Calculated properties

At the PET-OMat-S (machine-learned potential) level, K₂AgCoF₆ (space group Fm-3m) (+1% equibiaxial strain in (001)) shows a mean atomic volume of 16 Å³ per atom.
Experiment gives unstrained Hf0.5Ti0.5O2 (Pbcn) a density of 7.21 g/cm³. At the r2SCAN level, ordered Hf₀.₅Ti₀.₅O₂ (space group Pc) (uniaxially strained by -0.75% along [001]) shows a lattice parameter a of 4.848 Å, a unit-cell parameter b of 5.330 Å, a unit cell dimension c of 4.958 Å, a density ρ of 7.553 g/cm^3, an average nearest-neighbor distance of 1.920 Å and a minimum distance from Hf to its nearest neighbors of 2.042 Å.